First-principles data

[MACE-MPA-0 (machine-learned potential)] trigonal Hf2TiCN2 (space group P-3m1), niobium-for-hafnium substitution, 1 out of 8: substitution energy = 1.4 eV
[mBEEF] orthorhombic Hf2Ti2Al3 (space group Cmmm), neutral vacancy on the hafnium sublattice, 28-atom supercell: density of states within about 0.4 eV of the Fermi level = 0.705 states/eV per atom
[TASK] rhombohedral TaS2 (space group R-3m), germanium-for-sulfur substitution (site 1 of 2), 25% Ge substitution: density of states within about 0.4 eV of the Fermi level = 0.425 states/eV per atom
[PET-OMat-S (machine-learned potential)] tetragonal TaMn2Ga (space group P4/mmm), tin-for-gallium substitution, 1 out of 8: substitution energy = 0.9 eV
[EAM (force field)] tetragonal Fe8Pt (space group I4/mmm): elastic constant C44 = 127.0 GPa, highest zone-centre vibration of the computed cell = 314.5 cm⁻¹, Poisson's ratio (Hill average) = 0.308, longitudinal speed of sound in a polycrystal = 5.507 km/s, transverse speed of sound in a polycrystal = 2.902 km/s, elastic Debye temperature = 426.7 K
[PBEsol] tetragonal CoSn2 (space group I4/mcm), (101) slab, 6.1 Å thick film: density of states within about 0.2 eV of the Fermi level = 0.754 states/eV per atom
[rVV10] monoclinic ordered GeS0.4Se0.4Te0.2 (space group Cm): calculated widest gap near the Fermi level = 0.276 eV, calculated gap between filled and empty levels = 0.276 eV
[r2SCAN+rVV10] trigonal Mo3S5Se (space group P3m1), bismuth-for-molybdenum substitution (site 2 of 3), 1 out of 12: lattice constant a = 3.264 Å, lattice constant c = 18.60 Å, mean distance from the doped site to its 6 nearest neighbours = 2.608 Å, change in volume per atom = 3.462 %